r²SCAN+rVV10 predicts that a short-circuited ZrB2(0001)/Hf0.5Zr0.5O2(001)/ZrB2(0001) capacitor with a polar Pca2_1 film and Zr-terminated electrodes (8 cation planes thick, ordered alloy, AlB2-type ZrB2 strained to fit the film, abrupt single-domain model, polarization counted from cubic fluorite, at the interface that the polarization points toward) (remark: not checked against measurements; the film became distorted at an interface; the film reconstructed here) has an areal density of contacts from the film's Zr to the electrode's Zr of 13.9 per nm², a shortest length of contacts from the film's Zr to the electrode's Zr of 3.18 Å and a mean length of contacts from the film's Zr to the electrode's Zr of 3.50 Å.